{"formula": "tetragonal calcium palladium phosphide (Ca₂Pd₄P₃)", "sg": "I4̄m2", "xc": "r²SCAN", "11 component of the elastic stiffness tensor in Voigt notation [GPa]": 169, "12 component of the elastic stiffness tensor in Voigt notation [GPa]": 81.8, "13 component of the elastic stiffness tensor in Voigt notation [GPa]": 83.2, "33 component of the elastic stiffness tensor in Voigt notation [GPa]": 193, "44 component of the elastic stiffness tensor in Voigt notation [GPa]": 32.1, "66 component of the elastic stiffness tensor in Voigt notation [GPa]": 32.9}
{"formula": "CuMg14AlO16", "sg": "Pmmm", "xc": "r²SCAN", "11 component of the elastic stiffness tensor in Voigt notation [GPa]": 305, "12 component of the elastic stiffness tensor in Voigt notation [GPa]": 113, "13 component of the elastic stiffness tensor in Voigt notation [GPa]": 100, "22 component of the elastic stiffness tensor in Voigt notation [GPa]": 291, "23 component of the elastic stiffness tensor in Voigt notation [GPa]": 99.5, "33 component of the elastic stiffness tensor in Voigt notation [GPa]": 292}
{"formula": "tetragonal gadolinium molybdenum oxide (Gd₂MoO₆)", "sg": "I4̄2m", "xc": "r²SCAN", "11 component of the elastic stiffness tensor in Voigt notation [GPa]": 155, "12 component of the elastic stiffness tensor in Voigt notation [GPa]": 106, "13 component of the elastic stiffness tensor in Voigt notation [GPa]": 103, "33 component of the elastic stiffness tensor in Voigt notation [GPa]": 208, "44 component of the elastic stiffness tensor in Voigt notation [GPa]": 11.6, "66 component of the elastic stiffness tensor in Voigt notation [GPa]": 74.7}
{"formula": "Na2ThAs2", "sg": "P-3m1", "xc": "r2SCAN+rVV10", "11 component of the elastic stiffness tensor in Voigt notation [GPa]": 102, "12 component of the elastic stiffness tensor in Voigt notation [GPa]": 30.7, "13 component of the elastic stiffness tensor in Voigt notation [GPa]": 29.1, "33 component of the elastic stiffness tensor in Voigt notation [GPa]": 66.0, "44 component of the elastic stiffness tensor in Voigt notation [GPa]": 28.9, "14 component of the elastic stiffness tensor in Voigt notation [GPa]": 2.2}
{"formula": "tetragonal Sc-Ti-Pt compound ScTi₂Pt₉", "sg": "P4/mmm", "xc": "r²SCAN", "11 component of the elastic stiffness tensor in Voigt notation [GPa]": 353, "12 component of the elastic stiffness tensor in Voigt notation [GPa]": 192, "13 component of the elastic stiffness tensor in Voigt notation [GPa]": 190, "33 component of the elastic stiffness tensor in Voigt notation [GPa]": 351, "44 component of the elastic stiffness tensor in Voigt notation [GPa]": 139, "66 component of the elastic stiffness tensor in Voigt notation [GPa]": 141}
{"formula": "triclinic Sc₂SiO₇C", "sg": "P1̄", "xc": "r²SCAN", "45 component of the elastic stiffness tensor in Voigt notation [GPa]": 8.2, "46 component of the elastic stiffness tensor in Voigt notation [GPa]": 12.6, "56 component of the elastic stiffness tensor in Voigt notation [GPa]": -0.6}
{"formula": "CuAsOSe", "sg": "P21", "xc": "r²SCAN", "11 component of the elastic stiffness tensor in Voigt notation [GPa]": 55.5, "12 component of the elastic stiffness tensor in Voigt notation [GPa]": 18.7, "13 component of the elastic stiffness tensor in Voigt notation [GPa]": 19.4, "22 component of the elastic stiffness tensor in Voigt notation [GPa]": 61.1, "23 component of the elastic stiffness tensor in Voigt notation [GPa]": 6.3, "33 component of the elastic stiffness tensor in Voigt notation [GPa]": 38.0}
{"formula": "monoclinic Ti-Pt-Cu compound TiPt₂Cu₂", "sg": "C2/m", "xc": "r²SCAN", "11 component of the elastic stiffness tensor in Voigt notation [GPa]": 299, "12 component of the elastic stiffness tensor in Voigt notation [GPa]": 190, "13 component of the elastic stiffness tensor in Voigt notation [GPa]": 146, "22 component of the elastic stiffness tensor in Voigt notation [GPa]": 266, "23 component of the elastic stiffness tensor in Voigt notation [GPa]": 171, "33 component of the elastic stiffness tensor in Voigt notation [GPa]": 287}
{"formula": "triclinic strontium calcium copper fluoride (SrCa₂CuF₈)", "sg": "P1̄", "xc": "r²SCAN", "24 component of the elastic stiffness tensor in Voigt notation [GPa]": -12.4, "25 component of the elastic stiffness tensor in Voigt notation [GPa]": 0.1, "26 component of the elastic stiffness tensor in Voigt notation [GPa]": 2.1, "34 component of the elastic stiffness tensor in Voigt notation [GPa]": -1.0, "35 component of the elastic stiffness tensor in Voigt notation [GPa]": 1.9, "36 component of the elastic stiffness tensor in Voigt notation [GPa]": 2.4}
{"formula": "orthorhombic barium platinum boride (BaPt₂B)", "sg": "Ima2", "xc": "r²SCAN", "11 component of the elastic stiffness tensor in Voigt notation [GPa]": 178, "12 component of the elastic stiffness tensor in Voigt notation [GPa]": 77.7, "13 component of the elastic stiffness tensor in Voigt notation [GPa]": 62.2, "22 component of the elastic stiffness tensor in Voigt notation [GPa]": 125, "23 component of the elastic stiffness tensor in Voigt notation [GPa]": 85.4, "33 component of the elastic stiffness tensor in Voigt notation [GPa]": 103}
{"formula": "tetragonal copper scandium selenide (CuSc₅Se₄)", "sg": "I4/m", "xc": "r²SCAN", "16 component of the elastic stiffness tensor in Voigt notation [GPa]": -13.4}
{"formula": "orthorhombic yttrium copper nitride (Y₃CuN)", "sg": "Cmcm", "xc": "r²SCAN", "44 component of the elastic stiffness tensor in Voigt notation [GPa]": 22.4, "55 component of the elastic stiffness tensor in Voigt notation [GPa]": 54.6, "66 component of the elastic stiffness tensor in Voigt notation [GPa]": 31.8}